Simulation summary

formula & space group & system & method & remark & result \\
\hline
YRu2Zn2C & P4/mmm & P substituting for C, 1 in 4 & r2SCAN+SOC & doubtful: it includes the strain energy of another functional's geometry & ΔE$_{sub}$ -1.03 eV \\
Zr$_4$Mg$_5$ & #139 & - & r2SCAN & - & elastic modulus C$_{33}$ 78.89 GPa; elastic modulus C$_{44}$ 60.56 GPa; isotropic Poisson ratio (VRH) 0.260; polycrystalline P-wave velocity 5.228 km/s; S-wave velocity of the polycrystalline material 2.978 km/s; Debye temperature from elastic constants 347.7 K \\
VRu2Ga & Fm-3m & Fe substituting for Ru, 1 in 16 & HSE06 & - & density of states within about 0.4 eV of the Fermi energy 0.050 states/eV per atom \\
Hg2ZnSTe2 & I-4m2 & (100) surface, 8.7 Å film & HSE06 & - & calculated minimum direct band gap 1.333 eV \\
Zn$_2$Cd$_3$S$_2$Se$_3$ & #160 & (11-20)-oriented surface, thickness t = 8.2 Å & PBEsol+D3(BJ) & - & calculated band gap 1.82 eV \\
ordered GaP$_{0.2}$As$_{0.8}$ & #119 & (100)-oriented surface, thickness t = 7.9 Å & HSE06 & - & electron affinity 3.79 eV \\
V$_3$Te & #223 & - & AM05 & - & density of states within about 0.4 eV of the Fermi energy 0.634 states/eV per atom \\
Pd$_6$CaAs$_4$ & #187 & point defect V$_\text{As}^{×}$ (6-fold site), 33-atom supercell & r2SCAN & - & mean outward displacement of first-shell atoms from the defect site 0.040 Å; greatest distance moved by any host atom 0.160 Å \\
Sn$_2$TaS$_6$ & #12 & sheet, 1 ML & r2SCAN+D3(BJ) & - & cleavage energy 0.31 J m⁻² \\
NiAs-type titanium monosulfide & - & point defect In$_\text{Ti}$, 1 of 18 replaced & LDA & doubtful: it includes the strain energy of another functional's geometry & ΔE$_{sub}$ 4.69 eV \\
Bi$_2$Te$_2$O & #12 & - & B3LYP & - & calculated band gap 1.04 eV \\
Ni$_4$Y$_2$GeSb$_3$ & #115 & point defect Bi$_\text{Sb}$ (4-fold site), 1 of 12 replaced & SCAN+rVV10 & - & density of states within about 0.4 eV of the Fermi energy 0.461 states/eV per atom \\
Ni$_4$Pt$_5$Co & #123 & (110)-oriented surface, thickness t = 3.8 Å & HSE06 & - & calculated band gap 0.00 eV \\
Mg3Y4Ir & P4/mmm & Lu substituting for Y (14-fold site), 1 in 16 & r2SCAN & - & ΔE$_{sub}$ 0.11 eV \\
CaSiN2 & I-42d & (110) surface, 9.2 Å film & HSE06 & - & electron affinity 1.29 eV \\
WSTe & #160 & sheet, 4 ML & r2SCAN+D3(BJ) & doubtful & ionization potential 3.52 eV \\
rhombohedral CoPtNiSi3 & R3m, no. 160 & (11-20) surface plane, 7.4 Å film & r2SCAN & - & nearest-neighbor distance averaged over all atoms 2.259 Å; smallest interatomic separation 2.142 Å \\
MgMoF6 & R-3 & - & PBEsol & - & near-E$_F$ spin polarization 100 %; largest single-site spin moment (m$_{max}$) 1.241 Bohr magnetons \\
CuMg$_5$O$_6$ & #12 & point defect Fe$_\text{Cu}$, 1 of 4 replaced & r2SCAN & - & total spin moment m$_s$ of the cell 7 Bohr magnetons; largest single-site spin moment (m$_{max}$) 3.939 Bohr magnetons \\
Mn$_2$Sr$_3$O$_7$ & #139 & point defect V$_\text{Sr}^{×}$ (12-fold site), 48-atom supercell & r2SCAN & not the ground state & total spin moment m$_s$ of the cell 26 Bohr magnetons; largest single-site spin moment (m$_{max}$) 2.532 Bohr magnetons \\
Au3Ag2 & P4/m & (110) surface, 18.0 Å film & r2SCAN+D3(BJ)+SOC & - & density of states within about 0.2 eV of the Fermi energy 0.251 states/eV per atom \\
Al$_3$Cu$_2$Ni$_2$ & #160 & - & EAM (force field) & doubtful: it relaxed to a cell whose proportions differ from the given one's by over 8% & average volume per atom 13.7 Å³ per atom \\
Sn$_2$Pb$_2$SeTe$_3$ & #12 & (100)-oriented surface, thickness t = 7.3 Å & r2SCAN & - & workfunction 4.69 eV \\
Ga$_3$In$_5$Te$_3$Se$_5$ & #1 & point defect V$_\text{Te}^{×}$ (site 3 of 3), 32-atom supercell, referenced to the pure elements & PET-MAD-S 1.6+D3(BJ) (machine-learned potential) & - & E$_{form}$ 2.34 eV \\